DFT results

Ni3Si in Pm-3m, neutral vacancy on the nickel sublattice, with pure nickel as the reservoir for the removed atom / RPBE on rescaled r²SCAN geometries (remark: not checked against measurements) / E_f: 1.4 eV
ZrN in Fm-3m, neutral vacancy on the zirconium sublattice, with pure zirconium as the reservoir for the removed atom / r²SCAN (remark: not checked against measurements) / E_f: 2.5 eV
TiSi2 in Cmcm, neutral vacancy on the silicon sublattice, most stable Si vacancy, Si chemical potential set to that of the pure element / RPBE on rescaled r²SCAN geometries (remark: not checked against measurements) / E_f: 0.7 eV
Mo2C in Pbcn, neutral vacancy on the carbon sublattice, with pure carbon as the reservoir for the removed atom / r²SCAN (remark: not checked against measurements) / E_f: 1.0 eV
Ni2Si in Pnma, neutral vacancy on the silicon sublattice, with pure silicon as the reservoir for the removed atom / r²SCAN (remark: not checked against measurements) / E_f: 2.1 eV
RuTi in Pm-3m, neutral Ti vacancy, removed Ti referred to the pure element / PBEsol on rescaled r²SCAN geometries (remark: not checked against measurements) / E_f: 3.6 eV
TiAl3 in I4/mmm, neutral Ti vacancy, removed Ti referred to the pure element / RPBE on rescaled r²SCAN geometries (remark: not checked against measurements) / E_f: 2.4 eV
AlTa2C in P6_3/mmc, neutral vacancy on the aluminum sublattice, with pure aluminum as the reservoir for the removed atom / r²SCAN+rVV10 on rescaled r²SCAN geometries (remark: not checked against measurements) / E_f: 3.0 eV
Ta2C in P-3m1, neutral vacancy on the carbon sublattice, with pure carbon as the reservoir for the removed atom / r²SCAN (remark: not checked against measurements) / E_f: 3.6 eV
Pt in Fm-3m, neutral vacancy / RPBE on rescaled r²SCAN geometries (remark: not checked against measurements; run without spin, though r2SCAN would give the crystal moments) / E_f: 0.5 eV; vs measured: Pt (Fm-3m): vacancy formation energy 1.4 eV (quenched-in resistivity)
W2C in P-31m, neutral C vacancy, the lowest of the inequivalent C sites, removed C referred to the pure element / PBEsol on rescaled r²SCAN geometries (remark: not checked against measurements) / E_f: 0.2 eV
MoP in P-6m2, neutral vacancy on the molybdenum sublattice, with pure molybdenum as the reservoir for the removed atom / PBEsol on rescaled r²SCAN geometries (remark: not checked against measurements) / E_f: 2.4 eV
TaB2 in P6/mmm, neutral vacancy on the tantalum sublattice, with pure tantalum as the reservoir for the removed atom / RPBE on rescaled r²SCAN geometries (remark: not checked against measurements; the real crystal is probably full of vacancies, unlike this ideal one) / E_f: 0.1 eV
MoC in P-6m2, neutral vacancy on the molybdenum sublattice, with pure molybdenum as the reservoir for the removed atom / PBEsol on rescaled r²SCAN geometries (remark: not checked against measurements) / E_f: 6.2 eV
Pd2Si in P-62m, neutral vacancy on the silicon sublattice, most stable Si vacancy, Si chemical potential set to that of the pure element / r²SCAN (remark: not checked against measurements) / E_f: 2.3 eV
Cu in Fm-3m, neutral vacancy / RPBE on rescaled r²SCAN geometries (remark: not checked against measurements) / E_f: 0.9 eV; vs measured: Cu (Fm-3m): vacancy formation energy 1.17 eV (formation entropy assumed 1.5k, dilatometry and X-ray diffraction)